At the r2SCAN with HSE06 band edges level, Mg on Sc's site in Sr3Sc2O6 (space group I4/mmm) shows a trap level Et − Ev (0/-1) of 0.70 eV and a trap depth Ec − Et (0/-1) of 3.34 eV.
At the r2SCAN+rVV10 level, a small electron polaron in wurtz-kesterite Ag2CdSnS4 (remark: no self-trapped carrier was found) shows a self-trapping energy of 0.00 eV.
At the r²SCAN level, interstitial Mo diffusion in 3C-SiC (q=+1, unpaired electrons: 1) (remark: this method missed its lab check) shows a 3D migration barrier of 1.72 eV.
At the r2SCAN+rVV10 level, the (110) surface of C2H10F10N2Np2 (space group C2/c) (ending in half a plane of F over F) shows a γ_surf of 0.6 J/m^2.